Simulation summary

hydroxylated (001) surface of monoclinic HfO₂ with 7.6 bridging OH groups per nm², surface Hf atom (bonded to 6 O, and to O of the adsorbate; 1.1 Å below the adsorbate-free surface's top heavy atom) beside reacted HCOOH (split into CHO2 (on Hf) and H (on O)), at a coverage of 0.95/nm²
functional: PBEsol ΔSCF on r2SCAN+rVV10 geometries
remark: its lab check passed, but had no case like this; its calibration, in a metal, may not carry over; other products may be lower; less sure for a transition metal in a compound
Hf 4f7/2 BE (vs. E_vac of the adsorbate-free surface, one-point calibration to experiment): 21.40 eV